- cubic AuPd$_{2}$ (Fm$\bar{3}$m, No. 225): DFT-r2SCAN DOS within ~0.4 eV of E$_{F}$ 1.708 states/eV per atom, highest Γ-point phonon frequency of the simulation cell 193.1 cm^-1